First-principles data

[r2SCAN on r2SCAN+rVV10 geometries] (101) face of alpha-cristobalite SiO2 carrying 4.9 hydroxyls per square nanometre as single silanols, W atom (in Cl3HW; bonded to H and 3 Cl, and to 2 O of the surface) of the adsorbed product of the step O-WCl4* + AlHMe2 → O-WHCl3* + AlMe2Cl (earlier: WCl5 binds at O-H and loses Cl as HCl), surface concentration Γ = 0.61 nm⁻² (remark: the product may have lower forms): Bader charge on W in the ground state = 2.27 e, W atomic spin moment (ground state) = 0.83 μ_B